According to evGW0@r²SCAN, Rb6H4ClF [No. 12] (on the lattice of K6H4ClF) has a theoretical lowest direct band-gap energy E_dir of 6.337 eV.
According to HSE06@PBE, AlGa2PAs2 [No. 44] has a theoretical lowest direct band-gap energy E_dir of 1.955 eV.
At the DFT (r2SCAN) level, YGeNO2 [No. 24] shows a theoretical lowest direct band-gap energy E_dir of 1.563 eV.
According to WC, cubic perovskite barium titanate has a theoretical lowest direct band-gap energy E_dir of 1.889 eV. As measured, BaTiO3 (Pm-3m) has a band gap of 3.41 eV (thermal gap from high-temperature equilibrium conductivity (above 600 C), conductivity minimum vs PO2).
At the DFT (r2SCAN) level, TaCu3S3Te [No. 160] (-2% uniaxial strain along [1-100]) shows a theoretical lowest direct band-gap energy E_dir of 2.227 eV.
At the hybrid DFT (HSE06) level, MoMg3N4 [No. 31] (+1.5% biaxial strain in the (010) plane, other dimensions held) shows a theoretical lowest direct band-gap energy E_dir of 4.362 eV, a strain energy of 4.781 meV atom⁻¹ and an average in-plane stress (tensile positive) of 4.110 GPa.
At the DFT (PBEsol) level, orthorhombic perovskite yttrium scandate (-2% uniaxial strain along [001]) shows a theoretical lowest direct band-gap energy E_dir of 4.576 eV.
At the hybrid DFT (HSE06) level, HfZnCu2S4 [No. 31] shows a theoretical lowest direct band-gap energy E_dir of 2.623 eV and a harmonic average of the effective mass of holes over crystal directions of 0.900 m0.
At the hybrid DFT (HSE06) level, Sc3O4Br [No. 123] shows a theoretical lowest direct band-gap energy E_dir of 3.152 eV.
At the DFT (PBEsol) level, ZnKRbSe [No. 216] shows a theoretical lowest direct band-gap energy E_dir of 1.766 eV.
According to B3LYP, Hf2Ba3S7 [No. 139] has a theoretical lowest direct band-gap energy E_dir of 2.252 eV.
At the DFT-LDA level, C22H12N2O2S [No. 2] shows a theoretical lowest direct band-gap energy E_dir of 0.918 eV.